Simulation summary

When Pd2ScSn2 (space group #59) is calculated with r2SCAN meta-GGA, the calculated fundamental gap including spin–orbit effects is 0.00 eV.

When Al2CeEuO6 (space group #44) is calculated with r2SCAN meta-GGA, the DOS at the Fermi level is 1.00 per eV per atom.

When Ge2RhY (space group #71) is calculated with r2SCAN meta-GGA, the interband ε2 at 0.5 eV is 44, the interband ε2 at 0.75 eV is 29, the interband ε2 at 1 eV is 26, the interband ε2 at 1.25 eV is 22, the interband ε2 at 1.5 eV is 19 and the interband ε2 at 2 eV is 16.

When Ge3La2Pd4Pt (space group #115) is calculated with r2SCAN meta-GGA, the mean Bader atomic volume of lanthanum is 21.3 Å^3, the mean Bader atomic volume of palladium is 19.7 Å^3, the mean Bader atomic volume of platinum is 21.7 Å^3 and the mean Bader atomic volume of germanium is 17.4 Å^3.